amorphous Al$_{2}$O$_{3}$ with a surface F coverage of 7.2 nm⁻², etch step *AlF2 + *O + HF(g) + HF(g) → *AlF2-F + *O-H + HF(g) (HF splitting its H-F bond over AlF2 and O, with a second HF as the proton's relay), initial coordination shell of the Al atom at the site: 2 F at 1.65 and 1.72 Å, 2 O at 1.79 and 1.82 Å, supercell area 1.11 nm² | r2SCAN+rVV10 (remark: one patch of a glass that a learned potential made; one site of one small amorphous model; the surface is metastable, as it has a lower form; charges from the smooth valence density) | Bader charge of the reacting O atom at the transition state: -1.63 e | Bader charge of the reacting Al atom at the transition state: 2.52 e
amorphous SiO2 with 4.1 OH per nm², reaction O-H* + Mo(cht)(CO)3 → O-Mo(CO)3(cht·H)* (Mo(cht)(CO)3 = tricarbonyl(cycloheptatriene)molybdenum) at a full inhibitor layer of trimethoxy(propyl)silane (bound by Si(nPr)(OMe)3 + H* → SiC5H13O2* + CH4O; 2.8 per nm²), less one molecule per cell,, 1.45 nm² cell | r2SCAN+rVV10 (remark: an unconfirmed saddle; one patch of a glass that a learned potential made; the slab has a lower form) | Bader charge of the reacting O atom at the transition state: -1.52 e | Bader charge of the reacting H atom at the transition state: 0.26 e | Bader charge of the reacting Mo atom at the transition state: 1.41 e | Bader charge of the reacting C atom at the transition state: -0.22 e
amorphous HfO$_{2}$ surface bearing 6.7 OH groups per nm², reaction O-H* + Hf(NMe2)4 → O-Hf(NMe2)3* + HNMe2 (Hf(NMe2)4 = tetrakis(dimethylamido)hafnium) at a full inhibitor layer of pivalic acid (bound by tBuCOOH + OH* → C5H9O2* + H2O; 3.3 per nm²), surface cell area 1.19 nm² | r2SCAN+rVV10 (remark: a surface atom is drawn up, over an unknown barrier; an unconfirmed saddle; one patch of a glass that a learned potential made) | Bader charge of the reacting O atom at the transition state: -1.33 e | Bader charge of the reacting H atom at the transition state: 0.58 e | Bader charge of the reacting Hf atom at the transition state: 2.47 e | Bader charge of the reacting N atom at the transition state: -1.25 e